First-principles data

Ag2SSe2Sn (Cmc21) | AMSET without the carriers' screening of phonons (r2SCAN's bands fitted to HSE06's, with spin-orbit coupling) | hole mobility at 600 K (AMSET): 7 cm² V⁻¹ s⁻¹ | p-type PF_max (AMSET, 600 K): 13.6 μW/(cm K²) | p-type Seebeck coefficient S (10¹⁹ cm⁻³, 600 K, AMSET): 493 μV K⁻¹ | dimensionless figure of merit at 600 K, optimized over hole concentration, for an assumed phonon thermal conductivity: 0.56 | AMSET hole mobility along the second-best axis at 600 K: 8 cm² V⁻¹ s⁻¹ | inverse hole lifetime due to polar phonons in the impurity-free crystal at 600 K: 131.7 per ps